Simulation summary

At the WC level, the (100) facet of orthorhombic CuAlH4 [Cmmm] (11.8 Å thin film) (remark: doubtful: it includes the strain energy of another functional's geometry) shows an E_surf of 1.02 J/m^2. According to DFT-r2SCAN, the (010) facet of monoclinic Al3InP2Sb2 [Cm] (8.4 Å thin film) (remark: doubtful: it includes the strain energy of another functional's geometry) has an E_surf of 0.67 J/m^2. At the rigid-ion Morse (force field) level, the (11-20) facet of rhombohedral ordered Mg0.75Zn0.25O [R-3m] (6.0 Å thin film) shows an E_surf of 1.98 J/m^2. At the revPBE level, the (010) facet of monoclinic BiSb3SeTe5 [Cm] (6.4 Å thin film) (remark: doubtful: it includes the strain energy of another functional's geometry) shows an E_surf of 0.20 J/m^2. At the PET-OMat-S (machine-learned potential) level, the (11-20) facet of rhombohedral ZrRuN2 [R-3m] (8.3 Å thin film) shows an E_surf of 2.50 J/m^2. At the DFT-PBEsol level, the (001) facet of orthorhombic W2MoSi6 [C222] (6.6 Å thin film) (remark: doubtful: it includes the strain energy of another functional's geometry) shows an E_surf of 2.33 J/m^2. At the MACE-MPA-0 (machine-learned potential) level, the (100) facet of orthorhombic MgCdZnO3 [Imm2] (10.0 Å thin film) shows an E_surf of 0.95 J/m^2. At the DFT-PBEsol level, the (11-20) facet of rhombohedral ordered MgTe0.25Se0.75 [R3m] (10.8 Å thin film) shows an E_surf of 0.43 J/m^2. According to PET-MAD-S 1.6 (machine-learned potential), the (110) facet of monoclinic W6C5 [C2/m] (8.7 Å thin film) has an E_surf of 2.36 J/m^2. At the DFT-PBEsol level, the (11-20) facet of rhombohedral IrPd [R-3m] (6.8 Å thin film) shows an E_surf of 2.59 J/m^2. According to MACE-MPA-0 (machine-learned potential), the (010) facet of orthorhombic PdAuSn8 [C222] (11.7 Å thin film) has an E_surf of 0.35 J/m^2. At the DFT-PBE level, the (110) facet of alpha-moly disilicide [I4/mmm] (11.4 Å thin film) shows an E_surf of 2.15 J/m^2. At the DFT-r2SCAN level, the (110) facet of cubic V (vanadium metal) [Im-3m] (12.7 Å thin film) (remark: doubtful: it includes the strain energy of another functional's geometry) shows an E_surf of 2.60 J/m^2. Experiment gives V (bcc, Im-3m) a mean surface energy of 2.5 J/m². According to DFT-PBE, the (111) facet of CaF2-type cobalt disilicide (9.2 Å thin film) (remark: doubtful: it includes the strain energy of another functional's geometry) has an E_surf of 1.50 J/m^2. According to DFT (LDA), the (11-20) facet of rhombohedral MgCdZn3S5 [R3m] (5.8 Å thin film) has an E_surf of 0.62 J/m^2. At the DFT-PBEsol level, the (010) facet of orthorhombic ordered Hf0.5Ti0.5S2 [Cmmm] (12.6 Å thin film) shows an E_surf of 0.40 J/m^2.